Simulation summary

the gas-phase protolysis ZrCl4 + HBr → ZrBrCl3 + HCl | ωB97X-D3(BJ) | r(Zr–Br) for the bond formed in the first product: 2.46 Å | Mayer bond order of the new Zr-Br bond in the first product: 1.12 | Hirshfeld charge of Zr in the first product: 0.60 e | length of the newly formed H–Cl bond in the second product: 1.28 Å | Mayer bond order between the newly bonded H and Cl atoms in the second product: 0.99